Computed values

Compound	Symmetry	Case	Method	Remark	Result	experimental value
NiSi2	Fm-3m	-	GFN1-xTB (tight binding)	-	elastic tensor component C11 95.06 GPa; elastic tensor component C12 97.97 GPa; elastic tensor component C44 17.66 GPa	-
BaRhO6Br	P312	-	DFT (r2SCAN)	-	density 5.271 g cm⁻³; cell parameter a 5.111 angstrom; c 5.794 angstrom	-
NbCr4Mo5	P4/mmm	-	PET-OMat-S (machine-learned potential)	-	volume 14.4 Å^3/atom	-
CsCl-type TlBr	Pm-3m	-	G0W0+BSE	-	refractive index n at 589 nm with electron-hole interaction 2.529	refractive index 2.37
KHSe	P21/m	-	PET-MAD-S 1.6 (machine-learned potential)	doubtful: it relaxed to a cell whose proportions differ from the given one's by over 8%	bulk modulus B0 14 GPa	-
orthorhombic CsPbBr3	-	uniaxial strain ε = -2% along [001]	hybrid DFT (HSE06)	-	computed electronic band gap 3.70 eV	-
Mo3ReS6Te2	Cm	pressure: 6 GPa	r2SCAN+D3(BJ)	-	cell parameter a 25.10 angstrom; unit-cell edge length b 3.173 angstrom; c 5.526 angstrom; density 7.082 g cm⁻³; mean nearest-neighbor separation 2.427 angstrom; minimum distance from Re to its nearest neighbors 2.350 angstrom	-
α-TiAu	-	under biaxial strain of +1% in the (001) plane	PET-OMat-S (machine-learned potential)	-	energy relative to the unstrained structure 1.885 meV/atom; mean biaxial stress (tension positive) 1.762 GPa	-
LiAgCrO4	I-4	-	DFT (r2SCAN)	-	photon energy at which the absorption coefficient reaches 10 μm⁻¹ 1.937 eV; reflectance at 589 nm 29.17 %; refractive index n (λ = 589 nm) 3.054; k (589 nm) 0.901; refractive index n (λ = 193 nm) 1.799; k (193 nm) 0.980	-
TiIr2Al5	I4/mmm	-	DFT (PBEsol)	without LO-TO splitting	maximum zone-center phonon frequency (no LO-TO splitting) 364 cm-1	-
VCrPt6	P4/mmm	+1.5% biaxial strain in the (001) plane	hybrid DFT (HSE06)	doubtful: the cells may be in different spin or electronic states, so their differences needn't come from the stated change	magnetization M 0.49 μB/atom	-
HMnOF	Cmc21	-	PBEsol+DMFT	-	largest long-lived d-shell local moment in the paramagnetic state 4.889 Bohr magnetons; largest equal-time local magnetic moment of any d shell 4.900 Bohr magnetons	-
NaIn2Cl3	Immm	-	DFT (r2SCAN)	-	electron effective mass 0.43 mₑ	-
CoNiCu	P3m1	-	DFT (r2SCAN)	-	density of states within about 0.2 eV of the Fermi energy 0.928 states/eV per atom; average Fermi velocity 3.430 10⁵ m/s; spin polarization near EF -69.58 %; maximum local spin moment 1.892 Bohr magnetons	-
GaAl3P2Sb2	Amm2	-	PET-MAD-S 1.6 (machine-learned potential)	-	bulk modulus B0 63 GPa	-
TiPt2Al	P4/mmm	-	HISS	-	bulk modulus B0 219 GPa	-
Ni3O8	R-3	-	hybrid DFT (HSE06)	-	magnetization M 0.36 μB/atom	-
SnGeO4	Cmmm	-	SevenNet-0+D3(BJ) (machine-learned potential)	-	softest optical mode frequency at q = 0 (negative if unstable) 119.9 cm-1	-
Cu5S	C2/m	-	DFT (PBEsol)	-	density 8.161 g cm⁻³; mean nearest-neighbor separation 2.512 angstrom; cell parameter a 8.140 angstrom; unit-cell edge length b 3.458 angstrom; c 5.353 angstrom; angle between the a and c axes of the conventional cell 109.1 °	-
KBaHgSb	P42/mmc	-	DFT (r2SCAN)	-	median optical transition energy 2.019 eV; configurational energy (F-43m ordering taken as zero) 15.82 meV/atom	-
Al4CO4	Cmc21	-	MGGAC	-	median optical transition energy 10.38 eV	-
LaLi3Al2	P6/mmm	uniaxial strain ε = +0.5% along [11-20]	MACE-MPA-0 (machine-learned potential)	-	energy relative to the unstrained structure -0.027 meV/atom; applied uniaxial stress (σ > 0 for tension) -0.078 GPa	-
AgTeS2	Pmn21	at 3 GPa	hybrid DFT (HSE06)	-	density of states within about 0.2 eV of the Fermi energy 0.123 states/eV per atom	-
Al2In4N3As3	Amm2	-	r2SCAN+D3(BJ)	-	volume 19.4 Å^3/atom	-